* W₇Ni₆(10-11) surface (R-3m), 4.1 Å thick film: PET-OMat-S (machine-learned potential) surface energy 2.93 J/m2
* Li₂SiTeSe₂ (Cmc2₁): PBEsol transverse speed of sound in a polycrystal 1.763 km/s, elastic Debye temperature 202.1 K
* Ti₂Pd₂AlSb (I-42d): MACE-MPA-0 (machine-learned potential) (remark: without LO-TO splitting) highest zone-center phonon frequency 263 cm-1
* Mo₂V₂S₃Te₅ (P3m1): v2-sregTM density of states within about 0.4 eV of the Fermi level 0.333 states/eV per atom, spin polarisation near the Fermi level -10.64 %, largest spin moment on one atom 0.945 μB
* MnCoSi₂ (P4/mmm), neutral Co(Mn), vs. pure elements, 32 atoms/cell: PET-OMat-S (machine-learned potential) formation energy 0.18 eV
* InAl₃P₃Sb (R3m): DD-RSH-CAM calculated widest gap near the Fermi level 1.215 eV, calculated gap between filled and empty levels 1.215 eV
* Sr₃Zn₂Sn₄, (110)-oriented film, ~9 Å thick, indexed on the ordered crystal's axes, outermost Sn replaced by Pb: HSE06 calculated band gap 0.00 eV
* BaSrSH₂ (C2/m): r²SCAN-L formation energy -1.30 eV/atom
* TaSn2 (P6422): r2SCAN density of states within about 0.2 eV of the Fermi level 0.473 states/eV per atom
* Pt2Cu (Pnma), (001) surface, 16.2 Å film: PET-OMAD-S (machine-learned potential) surface energy 1.86 J/m2
* YCoSb₂(101) surface (P4/nmm), 7.8 Å thick film: PBEsol density of states within about 0.2 eV of the Fermi level 0.657 states/eV per atom, spin polarisation near the Fermi level 0.43 %, largest spin moment on one atom 0.632 μB
* uranium nitride chloride (P4/nmm): MS1 net magnetic moment 0.67 μB/atom
* Cu2MoO5 (C2/m), neutral O vacancy (1-fold site), 32-atom cell: HSE06 (remark: doubtful) calculated widest gap near the Fermi level 0.890 eV, calculated gap between filled and empty levels 0.890 eV, net spin moment of the cell 2 μB, largest spin moment on one atom 0.719 μB
* Sc₇InN₈ (P4/mmm), Y(Sc) (site 1 of 4), 14.3% Y doping: BEEF-vdW calculated gap between filled and empty levels 0.154 eV
* RbKPdBr₄ (Pmmm), Ba(Rb), site fraction 1/8: AM05 substitution energy -2.00 eV
* La₃NOS₂ (C2/m), Cl(S) (6-fold site), site fraction 1/8: r2SCAN calculated widest gap near the Fermi level 2.213 eV, calculated gap between filled and empty levels 0.000 eV
* Ti2S3 (P-31c), neutral Ti interstitial, 40-atom cell: PBEsol density of states within about 0.4 eV of the Fermi level 0.662 states/eV per atom
* kusachiite (copper bismuth oxide), Mo(Bi), site fraction 1/8: r²SCAN+rVV10 (remark: not the ground state) net spin moment of the cell 1 μB, largest spin moment on one atom 0.424 μB
* Sc2IrCoGa4 (Amm2), (010) surface, 4.1 Å film: r2SCAN density of states within about 0.2 eV of the Fermi level 0.837 states/eV per atom
* Ag₂Cu₇Al₃ (Imm2), neutral v(Cu) (site 2 of 4), supercell size: 36 atoms: r2SCAN mean outward shift of the defect site's first shell of neighbours -0.089 Å, largest shift of a host atom 0.904 Å
* ScAuIn (P-62m), neutral Sc vacancy, 27-atom cell, from the pure elements: HSE06 (remark: doubtful: it includes the strain energy of another functional's geometry) formation energy 2.53 eV
* BaSrFe₄Se₈ (P4/m): LAK (remark: not the ground state; doubtful: it includes the strain energy of another functional's geometry) formation energy -0.74 eV/atom
* Ca6Sc2Cu3Au5 (I4mm): PBEsol density of states within about 0.4 eV of the Fermi level 0.654 states/eV per atom, energy of mixing from Ca3ScAu4 and Ca3ScCu4 in the P4/mmm structure -2.112 meV/atom
* V₈Cr₃W (C2/m): SevenNet-l3i5 (machine-learned potential) formation energy -0.07 eV/atom